DFT results

transition-state theory on optB88-vdW//r2SCAN+rVV10 run on (2×1)-O/W(110) with 1/2 ML of O at 3-fold sites, reaction [C4H9S]* + Ru(EtCp)2 → EtCp* + [C4H9S]Ru(EtCp) (Ru(EtCp)2 = bis(ethylcyclopentadienyl)ruthenium) at a full inhibitor layer of butanethiol (bound by BuSH → C4H9S* + ½ H2; 5.3 per nm²), 1.70 nm² cell, gas at 10 Pa (remark: not checked against measurements; an inhibitor lifts off the surface, over an unknown barrier; from a constrained structure, not a true saddle; with estimated vibrations) finished: log k (base 10, k in s⁻¹) for the surface reaction from the adsorbed state at 250 °C = -44.5
transition-state theory on rev-vdW-DF2//r2SCAN+rVV10 run on amorphous HfO2 with 6.7×10¹⁴ OH/cm², reaction [C6H5N]H* + ZnEt2 → [C6H5N]ZnEt* + C2H6 (ZnEt2 = diethylzinc) at a full inhibitor layer of aniline (bound by aniline + OH* → C6H6N* + H2O; 4.2 per nm²), 1.19 nm² cell, gas at 10 Pa (remark: not checked against measurements; one patch of a glass that a learned potential made; with estimated vibrations) finished: log k (base 10, k in s⁻¹) for the surface reaction from the adsorbed state at 250 °C = -4.5